Calculated properties

ordered Sr0.25Ca0.75 in C2/m, monoclinic by r2SCAN → calculated bandgap energy 0.00 eV
CuZnSe2 in Pmn2_1, orthorhombic by r2SCAN → maximum ρλ over the transport axes 27.2 ×10⁻¹⁶ Ω m²
Gd2NBr3 in P-1, triclinic by r²SCAN+rVV10 → number of 5d electrons per gadolinium atom in filled states 1.6, band center ε_5d − E_VBM of occupied Gd states -2.24 eV, number of 4f electrons per gadolinium atom in filled states 7.1, band center ε_4f − E_VBM of occupied Gd states -3.53 eV, number of 2p electrons per nitrogen atom in filled states 4.0, band center ε_2p − E_VBM of occupied N states -1.07 eV
BaInSn4 in F-43m, cubic by r2SCAN → interband imaginary permittivity ε″ at 3 eV 9.7, interband imaginary permittivity ε″ at 5 eV 3.3
Nb5Ir4Ga in P4/mmm, tetragonal by r2SCAN → formation enthalpy -0.54 eV/atom
TaNb2Sb in P42/mmc by r2SCAN → wavelength at the reflectance minimum 620 nm, dip reflectance 54 %
NpCuPO in P4/nmm, tetragonal by r2SCAN → magnitude of the spin contribution to the neptunium magnetic moment in the presence of SOC 2.64 μB
infinite-layer SrFeO2 in P4/mmm by r²SCAN+U → band gap pressure coefficient -22.5 meV/GPa, calculated hydrostatic deformation potential of the gap (dE_g/dlnV) 2.45 eV, calculated rate of change of the minimum vertical gap with the natural logarithm of volume 2.87 eV, slope of ln(magnetic moment) vs. ln(volume) 0.10, bulk modulus 109 GPa